First-principles data

intermetallic Ba2Sn8Bi in P-1 | DFT (r2SCAN) | plasma frequency: 3.28 eV | RMS Fermi velocity: 5.55 ×10⁵ m/s | ρ0 × λ: 27.7 ×10⁻¹⁶ Ω m² | minimum unscreened plasma frequency: 2.73 eV | highest plasma frequency ωp in any direction: 3.98 eV | ρ × λ (best axis): 20.1 ×10⁻¹⁶ Ω m²